Computed values

Compound & System & Functional & Remark & Result \\
\hline
Ru on the Co site at the coincidence interface between B20 CoSi(001) and Ti-terminated TiN(111) & one solute per 1.15 nm² of interface, lattice-matched at 6:15 surface cells with a 0° twist, mismatch strain of 1.5% and -2.4% taken up by TiN & RPBE & not checked against measurements; an idealized interface, with no sites tried inside the TiN; the interface was relaxed in a higher electronic state & segregation energy from a substitutional site in bulk CoSi (negative if bound) (most stable site) -0.69 eV \\
interfacial Cl replacing Co in the CSL-matched interface of Ru(0001) with B20 CoSi(001) & replacing cobalt 0.4 Å away from the interface, one solute atom every 0.96 nm², ruthenium strained 2.5% and -1.4% to fit a 5:15 ratio of surface cells at 11.6° rotation & r²SCAN & not checked against measurements; an idealized interface, with no sites tried inside the Ru; r2SCAN probably overstates its magnetism; may not be fully relaxed; the host has moments that may be an artifact; the interface was relaxed in a higher electronic state & segregation energy from a substitutional site in bulk CoSi (negative if bound) -2.51 eV \\